Computed values

At the SOGGA level, the (010) surface of Cs2Li3Br5 (space group C2/m) (8.7 Å film) shows an electron affinity of 1.76 eV.